Calculated properties

| Formula | System | Theory | Remark | Length of the new W-O bond in the product [Å] |
|---|---|---|---|---|
| amorphous SiO2 with a surface OH concentration of 4.1 per nm² | reaction O-H* + O-WCl5* → (O)2WCl4* + HCl (later ligand exchange; following O-H* + WCl6 → O-WCl5* + HCl; the grafted W is bonded to one O of the surface), surface supercell of 1.45 nm² | r2SCAN+rVV10 | may be largely strain; one patch of a glass that a learned potential made | 1.89 |